DFT results

Q: What does HSEsol give for Hg3In3As2PSe3 (Cm)?
A: The electron band mass is 0.03 mₑ.

Q: What does optB88-vdW give for Sc3RuRh2 (P-3m1) (remark: doubtful: it includes the strain energy of another functional's geometry)?
A: The E_mix (ref. ScRh and ScRu, both Pm-3m) is -32.53 meV/atom.